Calculated properties

Compound	Symmetry	Case	Method	Maximum host-atom displacement Δr<sub>max</sub> [Å]
Ga<sub>2</sub>NAs	No. 115	neutral Ga vacancy, calculated in a cell of 32 atoms	PBEsol	0.538
PdTe2	Pa-3	neutral Te interstitial, 24-atom cell	PBE	1.405
GeHf5N8	Pm	neutral Hf interstitial, 28-atom cell	PBEsol	1.815
face-centered cubic palladium	-	neutral O interstitial, calculated in a cell of 27 atoms	PBE	0.223